GGA-PBEsol predicts that a neutral missing potassium atom in K2B2S7 (No. 2) (supercell of 44 atoms) (remark: doubtful: it relaxed to a cell whose proportions differ from the given one's by over 8%) has a net spin moment of the cell of 0.821 μB and a largest spin moment on one atom of 0.042 μB. r2SCAN+rVV10 predicts that a tin-on-chromium substitution in Cr2Si2O7 (No. 12) (sublattice concentration 1/6) (remark: not the ground state) has a net spin moment of the cell of 14 μB and a largest spin moment on one atom of 2.575 μB. PBEsol+SOC gives a neutral missing magnesium atom (site 2 of 4) in ordered Mg2Sn1.5Ge1.5O8 (No. 156) (supercell of 26 atoms) a net spin moment of the cell of 2 μB, a largest spin moment on one atom of 0.305 μB and a largest orbital moment on one atom, in size of 0.001 μB. mTASK gives a neutral missing lithium atom (site 2 of 2) in Li3PS4 (No. 31) (supercell of 32 atoms) a net spin moment of the cell of 1.003 μB and a largest spin moment on one atom of 0.188 μB. GGA-PBEsol predicts that a lutetium-on-europium substitution (site 2 of 2) in Eu2SiS4 (No. 11) (doped with 12.5% lutetium) (remark: doubtful) has a net spin moment of the cell of 48.98 μB and a largest spin moment on one atom of 6.828 μB. r²SCAN predicts that a neutral cobalt antisite on the lithium site in LiZrCoGe (No. 216) (supercell of 32 atoms) has a net spin moment of the cell of 2 μB and a largest spin moment on one atom of 1.588 μB. r2SCAN+D3(BJ) gives Cd substituting for In in InGaSeTe (P63mc) (1 in 8) (remark: doubtful: the moment doesn't fit the electron count, so bands are partly filled on this k-mesh) a net spin moment of the cell of 0.556 μB and a largest spin moment on one atom of 0.034 μB. HSE06 gives a neutral cerium antisite on the aluminum site in CeIrAlH2 (No. 194) (supercell of 30 atoms) (remark: doubtful) a net spin moment of the cell of 7.86 μB. r²SCAN predicts that a tantalum-on-cadmium substitution in zinc-blende CdTe (No. 216) (sublattice concentration 1/16) (remark: doubtful: the moment doesn't fit the electron count, so bands are partly filled on this k-mesh) has a net spin moment of the cell of 2.75 μB and a largest spin moment on one atom of 1.552 μB. r2SCAN+D3(BJ)-ATM gives an oxygen-on-nitrogen substitution (site 3 of 8) in ordered Sc0.375In0.125Al0.5N (No. 6) (doped with 6.25% oxygen) a net spin moment of the cell of 0.986 μB and a largest spin moment on one atom of 0.108 μB. r²SCAN predicts that a neutral missing aluminum atom (site 5 of 6) in Al6P2As3Sb (No. 156) (supercell of 48 atoms) (remark: doubtful: the moment doesn't fit the electron count, so bands are partly filled on this k-mesh) has a net spin moment of the cell of 1.222 μB and a largest spin moment on one atom of 0.373 μB. r2SCAN+rVV10 predicts that a neutral Li-on-Al antisite (site 1 of 2) in LiHAlPO5 (P-1) (36-atom cell) has a net spin moment of the cell of 2 μB and a largest spin moment on one atom of 0.242 μB. r²SCAN predicts that As substituting for S (next to 1 Bi and 2 In) in Bi2InS4I (C2/m) (1 in 24) has a net spin moment of the cell of 1 μB and a largest spin moment on one atom of 0.291 μB. GGA-PBEsol predicts that a neutral missing aluminum atom (site 6 of 7) in Al7P3As4 (No. 1) (supercell of 28 atoms) (remark: doubtful) has a net spin moment of the cell of 0.444 μB and a largest spin moment on one atom of 0.083 μB. r²SCAN predicts that a neutral Ba vacancy in Li3Ba2NbN4 (C2/c) (60-atom cell) has a net spin moment of the cell of 2 μB and a largest spin moment on one atom of 0.364 μB. vdW-DF-C09 predicts that a nitrogen-on-oxygen substitution (site 6 of 12) in γ-CuMoO4 (No. 2) (sublattice concentration 1/24) has a net spin moment of the cell of 2.974 μB and a largest spin moment on one atom of 0.526 μB.